DFT results

| compound | symmetry | system | theory | remark | E_vac − E_CBM [eV] |
|---|---|---|---|---|---|
| trigonal ScInSnF₆ | No. 143 | two-dimensional crystal, 2 layers | LDA | doubtful | 5.70 |
| monoclinic double perovskite Sr₂ScNbO₆ (010) surface | - | 11.4 Å film | r²SCAN | - | 2.74 |
| MgPSe₃ | - | two-dimensional crystal | SCAN+rVV10 | - | 3.73 |
| double perovskite Sc₂MnNiO₆ (010) surface | - | 10.7 Å film | HISS | not the ground state | 4.21 |
| monoclinic In₂B₂PAs₃ (010) surface | No. 8 | 3.7 Å film | HSE12s | - | 3.84 |
| CuIn2AsTe2 | I-4m2 | (100) surface, 4.4 Å film | PBEsol | - | 4.01 |
| Ca2MgO3 | Immm | (001) surface, 14.6 Å film | HSE06 | - | 0.99 |
| InAlAsSb | R3m | (11-20) surface, 6.5 Å film | LDA | - | 4.79 |